Q: What does r2SCAN+rVV10 give for HeNiO2 (space group R-3m)?
A: The compression modulus is 41 GPa.